DFT results

r2SCAN predicts that HfNbGa6 (space group P4/mmm, tetragonal) has a computed energy band gap of 0.00 eV.
r2SCAN gives RhIrZnSn (space group F-43m) a volume of 15.1 Å³ per atom.